DFT results

Task: estimate the r2SCAN result for substitutional S on the Ru site at the Σ5(210)[001] symmetric tilt grain boundary of CsCl-type RuAl (0.84 solute atoms per nm²) (remark: not checked against measurements).
Answer: segregation energy relative to the equivalent site in bulk RuAl (negative if bound), most stable site -2.09 eV